First-principles data

We ran MACE-MPA-0+D3(BJ) (machine-learned potential) on Al₄B₄N₄As₃P (P6̄m2, #187) (remark: doubtful: it relaxed to a cell whose proportions differ from the given one's by over 8%) and found that its mean atomic volume is 13.4 Å^3/atom.